Simulation summary

| Compound | Space group | System | Method | Shortest P-Si distance [Å] | Shortest P-Zr distance [Å] | Distance of P from the nearest ideal Si site [Å] | Length of P's hop [Å] |
|---|---|---|---|---|---|---|---|
| orthorhombic zirconium disilicide (ZrSi$_2$) | #63 | P hopping between interstitial positions, stable site: P on an Si site with the Si kicked out, topmost saddle for [100] hopping, P surrounded by 5 Si and 2 Zr | DFT-r2SCAN | 2.17 | 2.64 | 1.67 | 2.08 |